DFT results

formula, space group, method, remark, result
ordered MoS0.5SeTe0.5, P3m1, GW (G0W0 from LDA), doubtful, computed band gap 0.8 eV
ordered Al0.5Ga0.5N, R-3m, MACE-MPA-0 (machine-learned potential), -, C44 103.1 GPa; ν (Hill average) 0.256; polycrystalline longitudinal sound velocity 8.326 km s⁻¹; shear sound speed (polycrystalline) 4.772 km s⁻¹; θD from the mean sound velocity 755.9 K